Relaxed structures from a DFT study of atomic Al adsorbed on Al-terminated γ-TiAl(110) precovered with 17.5 Al per nm²

They can include metastable forms and reference structures, such as a clean host or a free molecule. Learned potentials proposed many of the starting structures, and made any amorphous part.

A slab (Al73Ti36), relaxed in rev-vdW-DF2 with the first 48 atoms held:
109
Lattice="12.1905 0 0 -4.0635 11.2331 0 0 0 25" pbc="T T F"
Al 0 1.404 6
Al 4.064 1.404 6
Al 8.127 1.404 6
Al 0 4.212 6
Al 4.064 4.212 6
Al 8.127 4.212 6
Al 0 7.021 6
Al 4.064 7.021 6
Al 8.127 7.021 6
Al 0 9.829 6
Al 4.064 9.829 6
Al 8.127 9.829 6
Ti 2.032 0 7.404
Ti 6.095 0 7.404
Ti 10.159 0 7.404
Ti 2.032 2.808 7.404
Ti 6.095 2.808 7.404
Ti 10.159 2.808 7.404
Ti -2.032 5.617 7.404
Ti 2.032 5.617 7.404
Ti 6.095 5.617 7.404
Ti -2.032 8.425 7.404
Ti 2.032 8.425 7.404
Ti 6.095 8.425 7.404
Al 0 1.404 8.808
Al 4.064 1.404 8.808
Al 8.127 1.404 8.808
Al 0 4.212 8.808
Al 4.064 4.212 8.808
Al 8.127 4.212 8.808
Al 0 7.021 8.808
Al 4.064 7.021 8.808
Al 8.127 7.021 8.808
Al 0 9.829 8.808
Al 4.064 9.829 8.808
Al 8.127 9.829 8.808
Ti 2.032 0 10.212
Ti 6.095 0 10.212
Ti 10.159 0 10.212
Ti 2.032 2.808 10.212
Ti 6.095 2.808 10.212
Ti 10.159 2.808 10.212
Ti -2.032 5.617 10.212
Ti 2.032 5.617 10.212
Ti 6.095 5.617 10.212
Ti -2.032 8.425 10.212
Ti 2.032 8.425 10.212
Ti 6.095 8.425 10.212
Al 0.003 1.402 11.614
Al 4.067 1.412 11.619
Al 8.121 1.404 11.613
Al 0.003 4.212 11.619
Al 4.065 4.22 11.639
Al 8.124 4.215 11.619
Al 0.003 7.019 11.619
Al 4.062 7.013 11.639
Al 8.125 7.021 11.619
Al 0.006 9.829 11.613
Al 4.06 9.821 11.619
Al 8.124 9.831 11.614
Ti 6.095 0 13.009
Ti 10.145 0.002 13.008
Ti 2.027 2.81 13.017
Ti 6.104 2.814 13.018
Ti 10.156 2.801 12.987
Ti -2.031 5.617 12.999
Ti -2.029 8.432 12.987
Ti 2.023 8.419 13.018
Ti 6.1 8.422 13.017
Ti -2.018 11.231 13.008
Ti 2 5.615 13.055
Ti 6.127 5.617 13.055
Al 0.013 1.394 14.388
Al 4.073 1.422 14.412
Al 8.104 1.385 14.401
Al -0.008 4.205 14.408
Al 4.066 4.23 14.416
Al 8.133 4.202 14.41
Al -0.007 7.031 14.411
Al 4.06 7.003 14.416
Al 8.135 7.027 14.408
Al 0.023 9.848 14.401
Al 4.054 9.811 14.413
Al 8.114 9.839 14.388
Al -2.032 5.615 15.72
Al 2.046 0.115 15.838
Al 10.155 2.657 15.774
Al -2.028 8.576 15.774
Al 6.081 11.118 15.838
Al 6.095 0 15.854
Al 6.088 2.78 15.86
Al 2.047 2.871 15.857
Al 6.166 5.575 15.94
Al 1.961 5.657 15.94
Al 6.081 8.362 15.858
Al 2.039 8.452 15.861
Al 8.134 1.323 17.308
Al -0.011 1.366 17.295
Al 4.07 1.441 17.329
Al -0.107 4.089 17.308
Al 8.239 4.056 17.315
Al 4.064 4.222 17.321
Al 4.063 7.01 17.321
Al 8.235 7.145 17.308
Al -0.112 7.177 17.315
Al 4.057 9.791 17.329
Al -0.007 9.91 17.308
Al 8.138 9.869 17.295
Al -2.032 5.616 18.449
